According to HSE06-D3(BJ) on r2SCAN+rVV10 geometries, an AbA BcB-stacked WS₂ bilayer at 0° twist (at -1% biaxial strain, sites lettered from the bottom, anions in capitals) (remark: not checked against measurements) has a potential step (top vacuum minus bottom vacuum) of -44.8 mV.